Computed values

formula; symmetry; case; functional; calculated bandgap energy [eV]; experimental value
C6H9AlF3NO; P21/c; -; r2SCAN+D4; 4.0; -
sodium indium gallium iodide NaIn₂GaI₄; P2/m; -; MN15; 2.7; -
intermetallic Ti₂AgAl₃; P6₃/mmc; -; HSE06 hybrid DFT; 0.0; -
Bi₂Si₃O₉; P6₃/m; at 6 GPa; HSE06 hybrid DFT; 5.0; -
intermetallic Y₃FeIn; Pm3̄m; -; PBEsol+SOC; 0.0; -
intermetallic Fe₃Cu₄; R3; +4.5% biaxial strain in the (10-10) plane, other dimensions held; DFT (PBEsol); 0.0; -
Ag3MnF7; Cm; -; HSE06 hybrid DFT; 2.4; -
BaSnO3; R-3; -; HSE06 hybrid DFT; 4.5; BaSnO3 (perovskite, Pm-3m): band gap 3.2 eV